Simulation summary

1. gas-phase reaction between SiH(CH3)3 and SiHCl yielding the insertion product CH3SiH(CH3)SiHClCH3: PBE0-D3(BJ)//ωB97X-D3(BJ) (remark: the same calculation in ωB97M-V missed its lab check on activation energies) activation enthalpy at 298 K (from separated reactants, singlet path) 44.6 kJ/mol